With revPBE+D3, we obtain for Cd2AsI (P3m1, No. 156) (+3% shear strain between [0001] and [1-100]) an energy relative to the unstrained cell of 0.009 meV/atom and a shear stress of -0.028 GPa.